formula, system, functional, remark, energy of the transition state relative to the gas-phase reactant [eV]
"transfer of one hydrogen atom from CH3OH* to the surface, leaving CH2OH*, on Ru(0001) initially covered with 1.3 EtCp groups/nm²", surface cell area 1.59 nm², RPBE//rev-vdW-DF2, any barrier to entering the layer is left out, 1.03
SiF4(ads) → SiF3(ads) + F(ads) on the Mo(321) surface, -, RPBE//rev-vdW-DF2, the saddle is mainly another motion than the bond's breaking, 0.40